DFT results

Crystal & System & Functional & Remark & Result \\
\hline
Ru diffusing along the Ir(111)/TiN(111) CSL interface (Ti termination) & 16:13 lattice match, 13.9° rotation, strains of 0.8% and 0.8% in TiN & r2SCAN meta-GGA & this method missed its lab check; an idealized interface; metastable, as the host can rebuild around the defect & activation energy including any defect formation (along [-101]) 4.07 eV; activation energy including any defect formation (along [1-21]) 4.07 eV \\
Mg diffusion along the coincidence interface of Cu(111) with C-terminated 3C-SiC(-1-1-1) & 13:9 lattice match, 13.9° rotation, strains of -1.4% and -1.4% in SiC & r2SCAN meta-GGA & this method missed its lab check; an idealized interface & activation energy including any defect formation (along [-101]) 1.29 eV; activation energy including any defect formation (along [1-21]) 1.29 eV; activation energy in the easiest direction minus the bulk's -0.50 eV; activation energy in the easiest direction minus the bulk's, plus the segregation energy -1.55 eV \\
Mn diffusion along the coincidence interface of Cu(111) with Al-terminated wurtzite AlN(0001) & matched at 13:9 surface cells, rotated by 13.9°, AlN strained by -2.2% and -2.2% & DFT (PBEsol) & the same calculation in r2SCAN missed its lab check; an idealized interface & activation energy including any defect formation (along [-101]) 2.02 eV; activation energy including any defect formation (along [1-21]) 2.02 eV; activation energy in the easiest direction minus the bulk's -0.01 eV; activation energy in the easiest direction minus the bulk's, plus the segregation energy -0.06 eV \\
Mg diffusion along the Σ11 (113)[1-10] symmetric tilt grain boundary in fcc Cu & - & r2SCAN meta-GGA & this method missed its lab check & activation energy including any defect formation (along [1-10]) 1.38 eV; activation energy including any defect formation (along [33-2]) 1.71 eV; activation energy in the easiest direction minus the bulk's -0.41 eV; activation energy in the easiest direction minus the bulk's, plus the segregation energy -0.65 eV \\
S diffusion along the Σ3(111)[1-10] symmetric tilt GB in fcc Ir & - & r2SCAN meta-GGA & this method missed its lab check & activation energy including any defect formation (along [1-10]) 2.59 eV; activation energy including any defect formation (along [11-2]) 2.59 eV \\
Mn diffusion along the coincidence interface of Rh(111) with β-Si3N4(0001) & matched at 25:3 surface cells, rotated by 30°, Si3N4 strained by 2% and 2% & r2SCAN meta-GGA & this method missed its lab check; an idealized interface & activation energy including any defect formation (along [-101]) 2.79 eV; activation energy including any defect formation (along [1-21]) 2.79 eV; activation energy in the easiest direction minus the bulk's -0.83 eV; activation energy in the easiest direction minus the bulk's, plus the segregation energy -1.25 eV \\
Ru diffusion along the coincidence interface of Cu(111) with β-Si3N4(0001) & matched at 9:1 surface cells, rotated by 0°, Si3N4 strained by -0.3% and -0.3% & r2SCAN meta-GGA & this method missed its lab check; an idealized interface & activation energy including any defect formation (along [-101]) 2.37 eV; activation energy including any defect formation (along [1-21]) 2.37 eV \\
S diffusion along the coincidence-site-lattice interface between Cu(111) and Ta-terminated WC-structured TaN(0001) & 4:3 lattice match, 30° rotation, strains of -0.6% and -0.6% in TaN & r2SCAN meta-GGA & this method missed its lab check; an idealized interface; may depend on the cell's width & activation energy including any defect formation (along [-101]) 0.72 eV; activation energy including any defect formation (along [1-21]) 0.72 eV; activation energy in the easiest direction minus the bulk's -0.75 eV; activation energy in the easiest direction minus the bulk's, plus the segregation energy -1.80 eV \\
Cl diffusion along the Σ3(111)[1-10] symmetric tilt GB in fcc Rh & - & DFT (PBEsol) & the same calculation in r2SCAN missed its lab check & activation energy including any defect formation (along [1-10]) 2.63 eV; activation energy including any defect formation (along [11-2]) 2.63 eV; activation energy in the easiest direction minus the bulk's -0.55 eV; activation energy in the easiest direction minus the bulk's, plus the segregation energy -0.64 eV \\
C diffusion along the Σ3 (110) twist grain boundary in bcc Mo & - & r2SCAN meta-GGA & this method missed its lab check & activation energy including any defect formation (along [1-12]) 1.89 eV; activation energy including any defect formation (along [1-1-1]) 2.05 eV; activation energy in the easiest direction minus the bulk's 0.57 eV; activation energy in the easiest direction minus the bulk's, plus the segregation energy -0.69 eV \\
C diffusion along the coincidence interface of Ru(0001) with N-terminated TiN(111) & matched at 16:13 surface cells, rotated by 13.9°, TiN strained by 0.3% and 0.3% & DFT (PBEsol) & the same calculation in r2SCAN missed its lab check; an idealized interface & activation energy including any defect formation (along [2-1-10]) 1.39 eV; activation energy including any defect formation (along [01-10]) 1.39 eV; activation energy in the easiest direction minus the bulk's -0.19 eV; activation energy in the easiest direction minus the bulk's, plus the segregation energy -0.60 eV \\
Mo diffusion along the [1-100] symmetric tilt boundary with a (11-22) boundary plane in hcp Ru & - & r2SCAN meta-GGA & this method missed its lab check & activation energy including any defect formation (along [1-100]) 4.27 eV; activation energy including any defect formation (along [11-2-3]) 3.60 eV; activation energy in the easiest direction minus the bulk's -1.66 eV; activation energy in the easiest direction minus the bulk's, plus the segregation energy -1.82 eV \\
Cl diffusion along the coincidence interface of Rh(111) with TiN(001) & 16:11 lattice match, 4.3° rotation, strains of 2.4% and -0.8% in TiN & RPBE & the same calculation in r2SCAN missed its lab check; an idealized interface & activation energy including any defect formation (along [-101]) 1.86 eV; activation energy including any defect formation (along [1-21]) 1.86 eV; activation energy in the easiest direction minus the bulk's -0.74 eV; activation energy in the easiest direction minus the bulk's, plus the segregation energy -2.37 eV \\
O diffusion along the metastable form of the coincidence interface of Mo(110) with two sheets of graphene & 16 surface cells on 22 of graphene, rotated 6.2°, with graphene strained by -0.1% and -2.6% & rev-vdW-DF2 & the same calculation in r2SCAN missed its lab check; an idealized interface; some host atoms leave their sites in the lowest form; the clean interface may be only metastable & activation energy including any defect formation (along [-111]) 1.77 eV; activation energy including any defect formation (along [1-12]) 1.77 eV \\
Ru diffusion along the coincidence interface of Rh(111) with Si-terminated 3C-SiC(111) & 4:3 lattice match, 30° rotation, strains of 0.7% and 0.7% in SiC & RPBE & the same calculation in r2SCAN missed its lab check; an idealized interface & activation energy including any defect formation (along [-101]) 3.25 eV; activation energy including any defect formation (along [1-21]) 3.25 eV \\
Nb self-diffusion along the Σ3 (112)[1-10] symmetric tilt grain boundary in bcc Nb & - & DFT (PBEsol) & the same calculation in r2SCAN missed its lab check & activation energy including any defect formation (along [1-10]) 3.15 eV; activation energy including any defect formation (along [11-1]) 2.93 eV \\
N diffusion along the coincidence interface of Mo(001) with TiN(001) & matched at 8:9 surface cells, rotated by 45°, TiN strained by -0.7% and -0.7% & DFT (PBEsol) & the same calculation in r2SCAN missed its lab check; an idealized interface & activation energy including any defect formation (along [010]) 1.32 eV; activation energy including any defect formation (along [-100]) 1.32 eV; activation energy in the easiest direction minus the bulk's 0.52 eV; activation energy in the easiest direction minus the bulk's, plus the segregation energy -1.34 eV \\
N diffusion within the Σ5 symmetric tilt grain boundary with (210) boundary plane and [001] tilt axis in fcc Au & - & DFT (PBEsol) & the same calculation in r2SCAN missed its lab check; may depend on the cell's width & activation energy including any defect formation (along [1-20]) 0.55 eV; activation energy in the easiest direction minus the bulk's -0.28 eV; activation energy in the easiest direction minus the bulk's, plus the segregation energy -1.01 eV \\
C diffusion along the coincidence interface of Cu(111) with Al-terminated α-Al2O3(0001) & matched at 13:4 surface cells, rotated by 13.9°, Al2O3 strained by -4.2% and -4.2% & r2SCAN meta-GGA & this method missed its lab check; an idealized interface; the cell's two interfaces act on each other across the thin layer & activation energy including any defect formation (along [-101]) 0.77 eV; activation energy including any defect formation (along [1-21]) 0.77 eV \\
interphase-boundary diffusion of In along coincidence-matched Rh(111)/Al-terminated α-Al2O3(0001) & 3:1 lattice match, 30° rotation, strains of -2.2% and -2.2% in Al2O3 & r2SCAN meta-GGA & this method missed its lab check; an idealized interface; the cell's two interfaces act on each other across the thin layer & activation energy including any defect formation (along [-101]) 1.82 eV; activation energy including any defect formation (along [1-21]) 1.82 eV; activation energy in the easiest direction minus the bulk's -1.61 eV; activation energy in the easiest direction minus the bulk's, plus the segregation energy -1.98 eV \\
C diffusion along the Σ11 [1-10] symmetric tilt boundary with a (113) boundary plane in fcc Ag & - & DFT (PBEsol) & the same calculation in r2SCAN missed its lab check & activation energy including any defect formation (along [1-10]) 0.87 eV; activation energy including any defect formation (along [33-2]) 1.07 eV; activation energy in the easiest direction minus the bulk's -0.07 eV; activation energy in the easiest direction minus the bulk's, plus the segregation energy -0.48 eV \\
Al diffusion along the coincidence interface of Ru(0001) with Si-terminated 3C-SiC(111) & 4:3 lattice match, 30° rotation, strains of 1.4% and 1.4% in SiC & r2SCAN meta-GGA & this method missed its lab check; an idealized interface & activation energy including any defect formation (along [2-1-10]) 3.80 eV; activation energy including any defect formation (along [01-10]) 3.80 eV \\
interphase-boundary diffusion of C along the coincidence-matched Cu(111)/Ti(0001) interface & 4:3 lattice match, 30° rotation, strains of -0.6% and -0.6% in Ti & r2SCAN meta-GGA & this method missed its lab check; an idealized interface; the defect probably lies lower away from the interface & activation energy including any defect formation (along [-101]) 0.32 eV; activation energy including any defect formation (along [1-21]) 0.32 eV; activation energy in the easiest direction minus the bulk's -0.84 eV; activation energy in the easiest direction minus the bulk's, plus the segregation energy -3.11 eV \\
P diffusing along the Cu(111)/TiN(111) CSL interface (N termination) & 4:3 lattice match, 30° rotation, strains of -2.4% and -2.4% in TiN & DFT (PBEsol) & the same calculation in r2SCAN missed its lab check; an idealized interface & activation energy including any defect formation (along [-101]) 2.09 eV; activation energy including any defect formation (along [1-21]) 2.09 eV; activation energy in the easiest direction minus the bulk's 0.45 eV; activation energy in the easiest direction minus the bulk's, plus the segregation energy 0.10 eV \\
Si diffusion along the Σ19 (331)[1-10] symmetric tilt grain boundary in fcc Al & - & DFT (PBEsol) & the same calculation in r2SCAN missed its lab check & activation energy including any defect formation (along [1-10]) 0.34 eV; activation energy including any defect formation (along [11-6]) 1.02 eV; activation energy in the easiest direction minus the bulk's -0.94 eV; activation energy in the easiest direction minus the bulk's, plus the segregation energy -1.18 eV \\
O diffusion along the Σ5 (001) twist grain boundary in bcc W & - & RPBE & the same calculation in r2SCAN missed its lab check & activation energy including any defect formation (along [310]) 0.86 eV; activation energy including any defect formation (along [-130]) 0.86 eV; activation energy in the easiest direction minus the bulk's 0.65 eV; activation energy in the easiest direction minus the bulk's, plus the segregation energy -2.24 eV \\